Task: estimate the DFT (LDA) result for Ir replacing Al in C11b Cr2Al (space group I4/mmm) (1 of 9 replaced).
Answer: N(E) within ~0.4 eV of E_F 0.877 states/eV per atom

Task: estimate the rev-vdW-DF2 result for a neutral vacancy on the Pd sublattice (site 5 of 5) in WPd12In3 (space group P4/mmm) (32-site supercell).
Answer: N(E) within ~0.4 eV of E_F 0.504 states/eV per atom

Q: What does DFT (PBEsol) give for a neutral Zn vacancy in Pd2ZnIn (space group P4/mmm) (32-atom cell)?
A: The N(E) within ~0.4 eV of E_F is 0.382 states/eV per atom.

Task: estimate the hybrid DFT (HSE06) result for Ge replacing C (site 3 of 8) in Ta3Si5C8 (space group P3m1) (dopant: Ge, 3.12%).
Answer: N(E) within ~0.4 eV of E_F 0.210 states/eV per atom

Task: estimate the DFT (r2SCAN) result for LaFeCuAl5 (space group C2).
Answer: N(E) within ~0.4 eV of E_F 0.496 states/eV per atom

Q: What does DFT (r2SCAN) give for a neutral Al vacancy (next to 4 N) in Ga4Al4N5As3 (space group Cm) (32-atom cell) (remark: doubtful: a label or description may not fit the structure that was computed)?
A: The N(E) within ~0.4 eV of E_F is 0.110 states/eV per atom.

Task: estimate the hybrid DFT (HSE06) result for ScRhSi3 (space group Cmmm).
Answer: N(E) within ~0.4 eV of E_F 0.315 states/eV per atom

Task: estimate the DFT (PBEsol) result for MgRu2Al3 (space group P4/mmm) (remark: doubtful).
Answer: N(E) within ~0.4 eV of E_F 0.292 states/eV per atom

Q: What does r2SCAN+rVV10 give for Fe substituting for Ru (site 2 of 2) in RuCu3O6 (space group R-3) (1 in 4)?
A: The N(E) within ~0.4 eV of E_F is 0.392 states/eV per atom, the spin polarisation near the Fermi level is -21.62 %, the cell spin magnetic moment is 3.969 μB and the maximum local spin moment is 2.113 μB.

Q: What does hybrid DFT (HSE06) give for Br replacing Te in kotulskite (PdTe) (1 of 16 replaced)?
A: The N(E) within ~0.4 eV of E_F is 0.423 states/eV per atom.

Q: What does DFT (LDA) give for La4SbSe3 (space group Pmmm)?
A: The N(E) within ~0.4 eV of E_F is 0.505 states/eV per atom.

Q: What does TM give for NbVInC (space group P-3m1)?
A: The N(E) within ~0.4 eV of E_F is 0.576 states/eV per atom.